DFT results

Compound & System & Theory & Remark & Segregation energy at the most stable site, relative to the most stable site in bulk Al (negative = bound) [eV] \\
\hline
Ti at the Σ3(112)[1$\bar{1}$0] symmetric tilt GB in fcc Al & solute coverage 1.28 atoms/nm² & r2SCAN & this method missed its lab check & -0.19 \\